Simulation summary

SrTeSO6 [R3] by rVV10 (remark: doubtful: the cell and its end members may not have kept one structure) → enthalpy of mixing ΔH_mix from the R3 end members SrS2O6 and SrTe2O6 225.8 meV atom⁻¹